Calculated properties

When the (010) monoclinic In₄GaAs₃Sb₂ surface in Cm (4.4 Å thick layer) is calculated with r2SCAN, the electron affinity is 3.62 eV.

When the (110) surface of KNa4I5 in I4/mmm (9.8 Å film) is calculated with PET-MAD-S 1.6+D3(BJ) (machine-learned potential), the surface energy is 0.19 J/m2.

When BaSrSi4 in P2/m is calculated with PBEsol, the volume is 23.7 Å³/atom.

When a neutral In-on-Ga antisite (site 2 of 3) in In4Ga3AlP8 in Pm (32-atom cell) is calculated with MS1, the calculated widest gap near the Fermi level is 1.447 eV and the calculated gap between filled and empty levels is 1.447 eV.

We ran PBEsol on orthorhombic Hf₅Zn in Cmmm and found that its density of states within about 0.4 eV of the Fermi level is 1.016 states/eV per atom.

We ran rev-vdW-DF2 on neutral interstitial Hf in tetragonal HfZrSn₂S₈ in I4̄m2 (24-atom simulation cell, with respect to the elemental phases) (remark: doubtful: it includes the strain energy of another functional's geometry) and found that its defect formation energy is -1.77 eV.

When CoCr2Te4 in C2/m is calculated with LDA, the net moment is 1.04 μB/atom.

We ran r²SCAN+rVV10 on neutral interstitial Zr in trigonal LiZrMn₂Se₆ in P3̄m1 (30-atom simulation cell, with respect to the elemental phases) and found that its defect formation energy is -3.24 eV.

When W2S3Te in C2/m is calculated with GW (G₀W₀@r²SCAN), the calculated band gap is 1.06 eV.

When YRhGe in Pnma is calculated with HISS, the calculated band gap is 0.00 eV.

When a substitutional Pt impurity at the Si site in cubic SiC₂N₄ in Pn3̄m (1 of 8 replaced) is calculated with PBEsol (remark: doubtful: the cell isn't fully relaxed), the calculated widest gap near the Fermi level is 3.234 eV and the calculated gap between filled and empty levels is 0.000 eV.

When a substitutional Co impurity at the Rh site in hexagonal Sr₃RhN₃ in P6₃/m (1 of 4 replaced) is calculated with LDA, the density of states within about 0.4 eV of the Fermi level is 0.683 states/eV per atom, the spin polarisation near the Fermi level is -5.94 %, the net spin moment of the cell is 2.14 μB and the largest spin moment on one atom is 0.884 μB.